MnFeB (C2/c, No. 15) by r2SCAN meta-GGA → spin-spiral turn angle between the closest neighbors that turn, measured from collinear alignment 35 degrees